Computed values

When a neutral Li atom interacting with a neutral Ar atom in vacuum (lowest electronic state found, the interaction energy over the bare nuclei's repulsion) is calculated with scalar-relativistic r²SCAN (remark: not checked against measurements), the screening function of the repulsive pair potential at 0.6 Å is 0.0857, the screening function of the repulsive pair potential at 0.7 Å is 0.0669, the screening function of the repulsive pair potential at 0.8 Å is 0.0538, the screening function of the repulsive pair potential at 0.9 Å is 0.0430, the screening function of the repulsive pair potential at 1 Å is 0.0334 and the screening function of the repulsive pair potential at 1.1 Å is 0.0252.